{"formula": "initially clean rutile TiO2(110) with 5.2 adsorbed HBr molecules per nm²", "case": "cell area 1.15 nm²", "xc": "r2SCAN+rVV10", "remark": "from a provisional projection; sensitive to the slab's thickness", "mean ICOHP of the intact back bonds to Ti before the modification (surface O bonded to 1 H of the added atoms) [eV]": -6.06, "mean ICOHP of the intact back bonds to Ti after the modification (surface O bonded to 1 H of the added atoms) [eV]": -3.71}